Crystal; Symmetry; Theory; Result
monoclinic ordered Si0.5Ge0.5; Pm; DFT (LDA); "polycrystalline shear modulus in the Voigt-Reuss-Hill approximation 60.16 GPa; E_Hill 146.2 GPa; Poisson's ratio (Voigt–Reuss–Hill average) 0.215; hardness (Vickers, empirical estimate) 9.084 GPa; longitudinal sound velocity v_l (polycrystalline) 6.390 km/s"
Hg3As2; Pn-3m; PET-MAD-S 1.6 (machine-learned potential); "polycrystalline shear modulus in the Voigt-Reuss-Hill approximation 6.92 GPa; E_Hill 19.85 GPa; elastic constant C11 56.52 GPa; elastic constant C12 46.19 GPa; elastic constant C44 8.42 GPa"
orthorhombic Ga3In2Sb2As3; Imm2; PET-OMAD-S (machine-learned potential); "polycrystalline shear modulus in the Voigt-Reuss-Hill approximation 25.11 GPa; E_Hill 64.93 GPa; Poisson's ratio (Voigt–Reuss–Hill average) 0.293; hardness (Vickers, empirical estimate) 3.792 GPa; longitudinal sound velocity v_l (polycrystalline) 3.932 km/s; shear sound speed (polycrystalline) 2.128 km/s"
rhombohedral BiLiO3; R-3c; SevenNet-0+D3(BJ) (machine-learned potential); "polycrystalline shear modulus in the Voigt-Reuss-Hill approximation 51.61 GPa; E_Hill 132.5 GPa; elastic constant C11 183.9 GPa; elastic constant C12 78.06 GPa; elastic constant C13 70.13 GPa; elastic constant C33 130.6 GPa"
CSi9; I-4m2; SevenNet-l3i5 (machine-learned potential); "polycrystalline shear modulus in the Voigt-Reuss-Hill approximation 47.67 GPa; E_Hill 123.4 GPa; elastic constant C11 153.0 GPa; elastic constant C12 53.06 GPa; elastic constant C13 81.79 GPa; elastic constant C33 169.1 GPa"
orthorhombic ordered Cd0.5Hg0.5S; Pmn21; DFT (PBE); "polycrystalline shear modulus in the Voigt-Reuss-Hill approximation 16.40 GPa; E_Hill 44.48 GPa; Poisson's ratio (Voigt–Reuss–Hill average) 0.356; longitudinal sound velocity v_l (polycrystalline) 3.524 km/s; shear sound speed (polycrystalline) 1.665 km/s"
trigonal WSiC2; P3m1; SevenNet-0 (machine-learned potential); "polycrystalline shear modulus in the Voigt-Reuss-Hill approximation 32.22 GPa; E_Hill 92.35 GPa; elastic constant C11 301.1 GPa; elastic constant C12 155.6 GPa; elastic constant C13 198.5 GPa; elastic constant C33 405.6 GPa"
Ba2AlTaO6; Fm-3m; MACE-MPA-0+D3(BJ) (machine-learned potential); "polycrystalline shear modulus in the Voigt-Reuss-Hill approximation 101.2 GPa; E_Hill 253.2 GPa; Poisson's ratio (Voigt–Reuss–Hill average) 0.251; longitudinal sound velocity v_l (polycrystalline) 6.367 km/s; shear sound speed (polycrystalline) 3.670 km/s; Θ_D (elastic) 518.8 K"